Calculated properties

[r2SCAN+rVV10] Cl-covered cubic TaN(100) at a coverage of 2.6 Cl atoms/nm², starting from the clean surface, periodic surface cell, 0.77 nm² in area (remark: from a provisional projection; the starting surface has a lower form): mean ICOHP per Cl-Ta bond, added Cl with 1 Ta neighbors = -4.74 eV, ICOBI bond index of the Cl–Ta bonds, averaged over added Cl with Ta coordination number 1 = 0.73